Computed values

Compound; Space group; Method; Result
trigonal MoAgKCl6; No. 163; hybrid DFT (HSE06); max abs(m) in Mo atomic spheres 1.41 μB
MnO(SeO4); C2/c; hybrid DFT (HSE06); max abs(m) in Mn atomic spheres 2.35 μB
triclinic Fe3PaB4O12; No. 1; hybrid DFT (HSE06); max abs(m) in Fe atomic spheres 4.08 μB
cubic HgAgRb2F6; No. 225; hybrid DFT (HSE06); max abs(m) in Ag atomic spheres 0.59 μB
AgCd2CoF8; Cmmm; hybrid DFT (HSE06); "max abs(m) in Co atomic spheres 2.88 μB; max abs(m) in Ag atomic spheres 0.44 μB"
In3CrCl6; R-3c; hybrid DFT (HSE06); max abs(m) in Cr atomic spheres 2.79 μB
AgCr(SO4)2; C2/m; hybrid DFT (HSE06); max abs(m) in Cr atomic spheres 2.45 μB
NiAlCrO4; P4122; hybrid DFT (HSE06); "max abs(m) in Cr atomic spheres 2.45 μB; max abs(m) in Ni atomic spheres 1.70 μB"